Computed values

compound, system, functional, remark, result
"plasma-free (thermal) ALD of Mo on Mo(110) (dosing order: H2Mo(EtCp)2, O2)", "doses: 10 Pa for 2 s then 100 Pa for 10 s, with 5 s purges", a mean-field microkinetic model on r²SCAN+rVV10//rev-vdW-DF2 (worse than guessing on published processes), "this model missed its lab check; the precursor already loosens a ligand as it lands; the model has no sink for the precursor's carbon, so any that stays limits growth; saturation is unsure, as dense layers rebuild the surface; no growth of Mo, with solid MoO2 favoured; that may be false, as this functional puts deposition too far uphill", net Mo growth per cycle at 100 °C 0.00 atoms/nm²; net Mo growth per cycle at 200 °C 0.00 atoms/nm²; net Mo growth per cycle at 300 °C 0.00 atoms/nm²; net Mo growth per cycle at 400 °C 0.00 atoms/nm²
amorphous HfO2 surface with an OH density of 6.7 nm⁻², "reaction O-H* + HfCp(NMe2)3 → O-Hf(C5H5)(NMe2)2* + HNMe2 (HfCp(NMe2)3 = (cyclopentadienyl)tris(dimethylamido)hafnium) at a full inhibitor layer of isopropanol (bound by iPrOH + OH* → C3H7O* + H2O; 5.0 per nm²), less one molecule per cell,, 1.19 nm² cell, gas at 10 Pa", transition-state theory on r²SCAN+rVV10, "not checked against measurements; from a constrained structure, not a true saddle; one patch of a glass that a learned potential made; with estimated vibrations", "log10(ν / s⁻¹) of the reaction out of the adsorbed state at 250 °C 8.1; log k (base 10, k in s⁻¹) for the surface reaction from the adsorbed state at 250 °C -32.3"
low-density amorphous structure of InGaZnO4 at 4.75 grams per cubic centimetre, "O atom (bonded to 2 In and 1 Ga at 1.81 to 2.10 Å), defect-free, quenched sample 6", HSE06 on r²SCAN geometries, such values missed their lab check; a learned potential made the glass, ¹⁷O quadrupolar coupling constant C_Q 4.62 MHz
"bare CoSi2(111), ending in a Si-Co-Si trilayer", "C atom (bonded to H, 2 C and Hf; one of 5 alike) of intact adsorbed HfCp(NMe2)3, coverage 0.91 per nm²", PBEsol ΔSCF on r²SCAN+rVV10 geometries, "not checked against measurements; the hole is probably overscreened in this small cell; a charge-transfer final state, so the main line may lie higher", "core-level C 1s binding-energy shift (relative to C bonded to H, 2 C and Hf in gaseous HfCp(NMe2)3, after adding the adsorbate-free surface's work function) 0.43 eV"
Si3N4, "primary knock-on silicon atom, β-Si3N4 structure, bonded to 4 N, 182-atom cell at 0 K, kicked about 3° off the line of one of its bonds, towards that neighbour, 3° from pointing at a bonded neighbour, 90° from the c axis, on a line that passes 0.1 Å from the N atom 1.7 Å ahead", r²SCAN molecular dynamics, not checked against measurements; from the kinematics of one head-on collision with a free atom, E_min of Xe ions to transfer E_d (any surviving defect) 37.2 eV; minimum incident electron energy to transfer the threshold displacement energy (any surviving defect) 226 keV
Zn_Ta in a-Ta50Si20N30, mean over sites, PBEsol on r²SCAN geometries, not checked against measurements; a learned potential made the glass; only 2 sites gave a value; sites were chosen for an easy hop of the host's atom, "jump barrier into an adjacent tantalum vacancy 0.60 eV; Q − Q_self for the vacancy hop, with Ta as the self-diffusing atom (barrier difference less binding) -1.48 eV"
alpha-quartz SiO2, "C atom occupying an O lattice site, net spin 1 μB at charge -1 and 0 μB at charge -2", r²SCAN, this method missed its lab check, E(−/2−) - E_VBM 4.83 eV; E_CBM - E(−/2−) 1.78 eV
"Pca2₁ Hf0.5Zr0.5O2:N (3.12% anion-site substitution, 1.56% of O sites vacant for charge compensation)", "stress-free, one quasi-random Hf16Zr16O61N2 cell, uniform polarization reversal through the tetragonal structure", r²SCAN+rVV10, this method missed its lab check; real films switch at far lower fields, "intrinsic coercive field from max. dE/dP along the path, forward switching 12.9 MV/cm; backward intrinsic coercive field (maximum-slope estimate from the switching path) 9.8 MV/cm"